{"formula": "SrRh", "sg": "I41/amd", "case": "(001) surface, slab: large", "xc": "the study of adsorption in BEEF-vdW (on RPBE's structures)", "BEEF-vdW ensemble uncertainty in the H adsorption energy [eV]": 0.07, "BEEF-vdW ensemble standard deviation of the CH3 adsorption energy [eV]": 0.12, "BEEF-vdW ensemble spread of the difference between the H* and CH3* binding energies [eV]": 0.08}